## Ti2CN (space group I41/amd), interstitial V, an ordered alloy
DFT-r2SCAN results
Bader charge of V: 1.12 e
magnetic moment of V: 0 μB
relaxation volume: 19.6 Å³
shortest V-N distance: 1.82 Å
shortest V-C distance: 1.86 Å
shortest V-Ti distance: 1.96 Å

## TiSi₂ (space group Cmcm), vanadium substitutional on silicon, most favorable crystallographically distinct site
DFT-r2SCAN results
Bader charge of V: 0.55 e
magnetic moment of V: 0.46 μB
relaxation volume: 3.3 Å³
shortest V-Si distance: 2.54 Å
shortest V-Ti distance: 2.61 Å